Computed values

cubic InGd [Pm$\bar{3}$m, #221] (constrained to the CaIn lattice) was studied in r2SCAN, where its mean magnitude of the group velocity on the Fermi surface equals 5.203 10⁵ m/s and its maximum site-projected spin moment equals 6.959 μ_B.

Within TPSS, HfZrN2 [P-6m2] (remark: doubtful) is found to have a mean magnitude of the group velocity on the Fermi surface of 4.726 10⁵ m/s.

L10 NiCu [P4/mmm] was studied in WC+SOC, where its mean magnitude of the group velocity on the Fermi surface equals 2.521 10⁵ m/s.

B11 AuTi [P4/nmm, #129] was studied in TPSS (remark: doubtful), where its mean magnitude of the group velocity on the Fermi surface equals 4.228 10⁵ m/s.

hexagonal WTiN$_2$ [P$\bar{6}$m2, #187] ((0001)-plane biaxial strain: +2%, cell clamped out of plane) was studied in rev-vdW-DF2, where its mean magnitude of the group velocity on the Fermi surface equals 2.555 10⁵ m/s.

hexagonal TiN [P6$_3$/mmc, #194] was studied in SCAN (remark: doubtful), where its mean magnitude of the group velocity on the Fermi surface equals 3.655 10⁵ m/s.

Within r2SCAN, CsCl-type AgLi [Pm$\bar{3}$m, #221] (remark: doubtful) is found to have a mean magnitude of the group velocity on the Fermi surface of 9.528 10⁵ m/s.

Within rev-vdW-DF2, tetragonal Cd$_2$TeS [P4/mmm, #123] is found to have a mean magnitude of the group velocity on the Fermi surface of 4.964 10⁵ m/s, a Hill shear modulus of 27.75 GPa, an isotropic Young's modulus in the Voigt–Reuss–Hill (VRH) scheme of 71.98 GPa, a C11 of 93.24 GPa, a C12 of 50.16 GPa and a C13 of 33.72 GPa.

tetragonal CuSiSb$_2$ [P4/mmm, #123] (pressure: 4 GPa) was studied in PW91+SOC (remark: doubtful), where its mean magnitude of the group velocity on the Fermi surface equals 9.623 10⁵ m/s.

MnNiO2 [P4/mmm] was studied in PBEsol, where its mean magnitude of the group velocity on the Fermi surface equals 3.405 10⁵ m/s and its maximum site-projected spin moment equals 3.611 μ_B.

Within PBE, trigonal Nb$_2$W [P$\bar{3}$m1, #164] ((0001)-plane biaxial strain: +1%, cell clamped out of plane) (remark: doubtful) is found to have a mean magnitude of the group velocity on the Fermi surface of 4.598 10⁵ m/s.

hexagonal ZrY$_2$Ba [P$\bar{6}$m2, #187] (+0.5% strain applied along the [1$\bar{1}$00] axis) was studied in PBEsol (remark: doubtful), where its mean magnitude of the group velocity on the Fermi surface equals 2.388 10⁵ m/s.

Within r2SCAN, cubic GaIn [Pm$\bar{3}$m, #221] (remark: doubtful) is found to have a mean magnitude of the group velocity on the Fermi surface of 14.98 10⁵ m/s.

rock-salt SnSb was studied in PBE, where its mean magnitude of the group velocity on the Fermi surface equals 12.58 10⁵ m/s, its Hill shear modulus equals 26.58 GPa, its isotropic Young's modulus in the Voigt–Reuss–Hill (VRH) scheme equals 67.59 GPa, its C11 equals 118.4 GPa, its C12 equals 14.72 GPa and its C44 equals 16.41 GPa.

tetragonal NiCu$_3$ [I4/mmm, #139] (+1% strain applied along the [100] axis) was studied in PBEsol, where its mean magnitude of the group velocity on the Fermi surface equals 5.617 10⁵ m/s, its ΔE vs. the undeformed cell equals 0.334 meV/atom and its uniaxial normal stress (compression negative) equals 1.094 GPa.

Within LDA, hexagonal close-packed Re (+1.6% strain applied along the [1$\bar{1}$00] axis) (remark: doubtful) is found to have a mean magnitude of the group velocity on the Fermi surface of 4.829 10⁵ m/s.

rhombohedral Sb [R$\bar{3}$m, #166] (pressure: 8 GPa) was studied in PBEsol, where its mean magnitude of the group velocity on the Fermi surface equals 6.901 10⁵ m/s.

Within PBEsol, tetragonal In$_3$Cu [P4/mmm, #123] (constrained to the AgIn$_3$ lattice) is found to have a mean magnitude of the group velocity on the Fermi surface of 9.002 10⁵ m/s.

tetragonal NaInO [P4/mmm, #123] was studied in r2SCAN (remark: doubtful), where its mean magnitude of the group velocity on the Fermi surface equals 6.702 10⁵ m/s.

AgAl [P-6m2] (+2.4% uniaxial strain along [0001]) was studied in SCAN, where its mean magnitude of the group velocity on the Fermi surface equals 10.04 10⁵ m/s.

NiAl2 [P-3m1] was studied in rev-vdW-DF2 (remark: doubtful), where its mean magnitude of the group velocity on the Fermi surface equals 5.724 10⁵ m/s.

Within PBE, Ti2Ag [I4/mmm] (on the lattice of Zr2Ag) is found to have a mean magnitude of the group velocity on the Fermi surface of 2.923 10⁵ m/s.

Within WC, L12 SiNi$_3$ is found to have a mean magnitude of the group velocity on the Fermi surface of 1.680 10⁵ m/s.

rock-salt AgF [Fm$\bar{3}$m, #225] was studied in LDA, where its mean magnitude of the group velocity on the Fermi surface equals 2.236 10⁵ m/s.

Cd3Zn [Pm-3m] was studied in AM05 (remark: doubtful), where its mean magnitude of the group velocity on the Fermi surface equals 15.16 10⁵ m/s.

Within rSCAN, PdTeSe [P3m1] (remark: doubtful) is found to have a mean magnitude of the group velocity on the Fermi surface of 6.008 10⁵ m/s.

L12 GaPt$_3$ [Pm$\bar{3}$m, #221] was studied in PBE, where its mean magnitude of the group velocity on the Fermi surface equals 3.577 10⁵ m/s.

orthorhombic NbTi [Pmmn, #59] was studied in LDA (VWN) (remark: doubtful), where its mean magnitude of the group velocity on the Fermi surface equals 2.804 10⁵ m/s.

tetragonal SnCdS$_2$ [P4mm, #99] was studied in LDA, where its mean magnitude of the group velocity on the Fermi surface equals 3.929 10⁵ m/s.

Within PBEsol, tetra-auricupride (CuAu) (ε$_{biax}$ = +1% in the (001) plane) (remark: doubtful) is found to have a mean magnitude of the group velocity on the Fermi surface of 9.401 10⁵ m/s, a ΔE vs. the undeformed cell of 1.769 meV/atom and an average in-plane normal stress (+ tensile, − compressive) of 0.807 GPa.

Cd [R-3m] was studied in PW91 (remark: doubtful), where its mean magnitude of the group velocity on the Fermi surface equals 13.86 10⁵ m/s.

Within PBE, L12 Pd3Au [Pm-3m] (remark: doubtful) is found to have a mean magnitude of the group velocity on the Fermi surface of 2.462 10⁵ m/s.